DFT results

Crystal; Space group; System; Theory; Calculated Eg [eV]
ordered SrMg0.5Zn0.5; P4/mmm; under +1.12% shear between [100] and [001]; DFT (PBEsol); 0.0